Simulation summary

According to harmonic transition-state theory on r2SCAN+rVV10//rev-vdW-DF2, OH* → H* + O* on O-precovered Ru(10-15) (8.9 O atoms/nm²) (1.35 nm² cell) (remark: the same calculation in rev-vdW-DF2 missed its lab check on clean surfaces' barriers; the layer rearranges into a higher form than its reference, and a lower one may exist; the barrier may be too high, as the path starts above the reactants' lowest state; the search may have missed a lower arrangement of the layer) has a common logarithm of the rate constant of the back reaction in s⁻¹ per site, at 300 °C and unit coverages of 6.2. At the harmonic transition-state theory on r2SCAN+rVV10//rev-vdW-DF2 level, the ALD surface step CH₃CH₂OH* + F* → CH₃CH₂O* + HF* on Rh(111) with 9.9 nm⁻² of preadsorbed F (1.01 nm² cell) (remark: the same calculation in rev-vdW-DF2 missed its lab check on clean surfaces' barriers; an adsorbed state may be short-lived; the slab's lower magnetic state isn't used) shows a common logarithm of the rate constant of the back reaction in s⁻¹ per site, at 300 °C and unit coverages of 2.8. According to harmonic transition-state theory on optB88-vdW//rev-vdW-DF2, the reaction MoCp2Cl2* + Al(CH3)3* → MoCp2Cl* + Al(CH3)3Cl* on Mo(110) (remark: the same calculation in rev-vdW-DF2 missed its lab check on barriers; a pose with a barely broken bond is lower; an adsorbate's ring lies on the surface, and has nearly left its metal; the barrier may be far too high, as the path may not begin at the reactant's lowest pose; only an estimate, as no saddle converged) has a common logarithm of the rate constant of the back reaction in s⁻¹ per site, at 300 °C and unit coverages of -11.0.